LDA run on TiPtS3Te (P3m1) finished: density of states within about 0.2 eV of the Fermi level = 0.492 states/eV per atom
PET-OMAD-S (machine-learned potential) run on BaIKSe (P4/mmm, tetragonal) finished: formation energy = -1.71 eV/atom
HSE06+BSE run on 3R-copper(I) aluminate finished: energy of the lowest bright exciton = 3.570 eV, refractive index at 589 nm with excitons = 2.470
optB88-vdW run on BaPbS2 (Pm, monoclinic) finished: calculated band gap = 1.34 eV
PBEsol run on Zr2AlO (P63/mmc) finished: bulk modulus = 149 GPa
PBEsol run on carborundum (SiC) (Amm2, orthorhombic) finished: lowest optical phonon at the zone centre (negative if imaginary) = 109.0 cm⁻¹
PBEsol run on B4NbTi (Pmma, orthorhombic), superlattice period 2 + 2 finished: density of states within about 0.4 eV of the Fermi level = 0.259 states/eV per atom
PBEsol run on MgPtP (P-6m2) finished: volume = 16.7 Å³/atom
r²SCAN+D3(BJ)-ATM run on Ca2O6ScW (C2/m, monoclinic) finished: density of states within about 0.4 eV of the Fermi level = 0.372 states/eV per atom
r2SCAN run on Ta2NbRu (Fm-3m) (remark: without LO-TO splitting) finished: highest zone-center phonon frequency = 235 cm-1
SCAN run on Y6Pd2LiAg3 (I4mm) (remark: doubtful: it includes the strain energy of another functional's geometry) finished: energy of mixing from Y3PdAg2 and Y3PdLi2 in the P4/mmm structure = -18.49 meV/atom
MACE-MPA-0 (machine-learned potential) run on ordered HgSe0.25Te0.75 (P3m1, trigonal), same cell size and shape as Hg4STe3 (remark: without LO-TO splitting) finished: highest zone-center phonon frequency = 152 cm-1
PBEsol run on ordered NaGaSe0.5Te1.5 (C2, monoclinic) finished: mean electron effective mass = 0.19 m_e
vdW-DF3-opt2 run on Al5C3N (P63mc, hexagonal), under uniaxial strain of +1% in the [11-20] direction, other dimensions fixed finished: energy relative to the unstrained cell = 1.102 meV/atom, uniaxial stress, positive in tension = 3.189 GPa
PBEsol run on CGe2Si (P-4m2, tetragonal), under an applied pressure of 12 GPa finished: density of states within about 0.2 eV of the Fermi level = 0.061 states/eV per atom
PBEsol run on Cd3PbS4 (Cm, monoclinic), +3% biaxial (100) strain at constant perpendicular cell length (remark: without LO-TO splitting) finished: highest zone-center phonon frequency = 290 cm-1